In6Pd4Ca (P-6m2) by r2SCAN meta-GGA → average Bader charge of Ca 1.45 e, average Bader charge of Pd -0.86 e, average Bader charge of In 0.33 e
CuLiCs2Cl4 (Fddd) by r²SCAN+rVV10 → average Bader charge of Cs 0.86 e, average Bader charge of Li 0.89 e, average Bader charge of Cu 0.58 e, average Bader charge of Cl -0.80 e
Mo3Sr4LiO12 (Im-3m) by r²SCAN+U → average Bader charge of Li 0.91 e, average Bader charge of Sr 1.66 e, average Bader charge of Mo 2.64 e, average Bader charge of O -1.29 e
TiFeSr2O6 (Fm-3m) by r²SCAN+U → average Bader charge of Sr 1.63 e, average Bader charge of Fe 1.98 e, average Bader charge of Ti 2.34 e, average Bader charge of O -1.26 e
U2PdS4 (Fdd2) by r2SCAN meta-GGA → average Bader charge of Pd -0.04 e, average Bader charge of U 2.09 e, average Bader charge of S -1.04 e
ScZr2FeCu2Al3 (Amm2) by r2SCAN meta-GGA → average Bader charge of Sc 1.53 e, average Bader charge of Zr 1.39 e, average Bader charge of Fe -2.66 e, average Bader charge of Cu -2.08 e, average Bader charge of Al 0.83 e
tychite (Na6Mg2C4O16S) by r2SCAN meta-GGA → average Bader charge of Na 0.90 e, average Bader charge of Mg 1.78 e, average Bader charge of C 2.38 e, average Bader charge of S 4.03 e, average Bader charge of O -1.40 e
Sr3GeO5 (P-43m) by r2SCAN meta-GGA → average Bader charge of Sr 1.59 e, average Bader charge of Ge 2.38 e, average Bader charge of O -1.43 e
AmRb6O6 (R-3) by r2SCAN meta-GGA → average Bader charge of Rb 0.81 e, average Bader charge of Am 2.46 e, average Bader charge of O -1.22 e
AuRb4BrCl2 (I4/mmm) by r²SCAN+rVV10 → average Bader charge of Rb 0.83 e, average Bader charge of Au -0.78 e, average Bader charge of Br -0.82 e, average Bader charge of Cl -0.86 e
Li2Ba2Pb7P12O40 (P-1) by r2SCAN meta-GGA → average Bader charge of Li 0.91 e, average Bader charge of Ba 1.71 e, average Bader charge of Pb 1.56 e, average Bader charge of P 3.86 e, average Bader charge of O -1.56 e
Cs3Rb2NpO6 (C2/m) by r2SCAN meta-GGA → average Bader charge of Cs 0.82 e, average Bader charge of Rb 0.84 e, average Bader charge of Np 2.86 e, average Bader charge of O -1.17 e
InIr5Ti4 (P4/mmm) by r2SCAN meta-GGA → average Bader charge of Ti 1.57 e, average Bader charge of Ir -1.40 e, average Bader charge of In 0.74 e
ZnMnSb (P2_1/m) by r2SCAN meta-GGA → average Bader charge of Mn 0.49 e, average Bader charge of Zn 0.12 e, average Bader charge of Sb -0.61 e
PuLi2K2O4 (C2/m) by r²SCAN+U → average Bader charge of K 0.82 e, average Bader charge of Li 0.87 e, average Bader charge of Pu 2.31 e, average Bader charge of O -1.42 e
MnCoLaSrO6 (Cm) by r²SCAN+U → average Bader charge of Sr 1.62 e, average Bader charge of La 2.17 e, average Bader charge of Co 1.75 e, average Bader charge of Mn 1.99 e, average Bader charge of O -1.25 e
AgFeBaP (P4/nmm) by r2SCAN meta-GGA → average Bader charge of Ba 1.23 e, average Bader charge of Fe 0.50 e, average Bader charge of Ag -0.42 e, average Bader charge of P -1.30 e
InSrLi (Imma) by r2SCAN meta-GGA → average Bader charge of Li 0.84 e, average Bader charge of Sr 1.21 e, average Bader charge of In -2.05 e
Sn3Pd5Ba (Cmcm) by r2SCAN meta-GGA → average Bader charge of Ba 1.32 e, average Bader charge of Pd -0.53 e, average Bader charge of Sn 0.44 e
Ga2CuSr (Cmcm) by r2SCAN meta-GGA → average Bader charge of Sr 1.34 e, average Bader charge of Cu -0.56 e, average Bader charge of Ga -0.39 e
InZnCsAs2 (C2/m) by r²SCAN+rVV10 → average Bader charge of Cs 0.75 e, average Bader charge of Zn 0.54 e, average Bader charge of In 0.75 e, average Bader charge of As -1.02 e
Bi3B6O14 (P1) by r2SCAN meta-GGA → average Bader charge of Bi 2.11 e, average Bader charge of B 2.43 e, average Bader charge of O -1.49 e
TaAlSr2O6 (P4/mmm) by r2SCAN meta-GGA → average Bader charge of Sr 1.61 e, average Bader charge of Al 2.59 e, average Bader charge of Ta 3.02 e, average Bader charge of O -1.47 e
ZnCdCsCl5 (C2/c) by r²SCAN+rVV10 → average Bader charge of Cs 0.87 e, average Bader charge of Cd 1.24 e, average Bader charge of Zn 1.19 e, average Bader charge of Cl -0.66 e
Ba2PtSn6 (P-3m1) by r2SCAN meta-GGA → average Bader charge of Ba 1.23 e, average Bader charge of Pt -1.21 e, average Bader charge of Sn -0.21 e
PdAgTe (F-43m) by r2SCAN meta-GGA → average Bader charge of Ag 0.19 e, average Bader charge of Pd -0.21 e, average Bader charge of Te 0.02 e
CrNb5Ta2 (Pbam) by r2SCAN meta-GGA → average Bader charge of Ta -0.10 e, average Bader charge of Nb 0.08 e, average Bader charge of Cr -0.21 e
Ga2Co3Gd (P6/mmm) by r2SCAN meta-GGA → average Bader charge of Gd 1.50 e, average Bader charge of Co -0.41 e, average Bader charge of Ga -0.14 e
LaMnSi2 (P21/m) by r2SCAN meta-GGA → average Bader charge of La 1.41 e, average Bader charge of Mn 0.35 e, average Bader charge of Si -0.88 e
PtMnBiO6 (P4_2nm) by r2SCAN meta-GGA → average Bader charge of Bi 2.47 e, average Bader charge of Mn 1.94 e, average Bader charge of Pt 1.68 e, average Bader charge of O -1.02 e
CuSrBaS3 (Cmcm) by r²SCAN+rVV10 → average Bader charge of Ba 1.48 e, average Bader charge of Sr 1.51 e, average Bader charge of Cu 0.53 e, average Bader charge of S -1.17 e
CuZrY2 (P4/mmm) by r2SCAN meta-GGA → average Bader charge of Y 1.21 e, average Bader charge of Zr -0.93 e, average Bader charge of Cu -1.50 e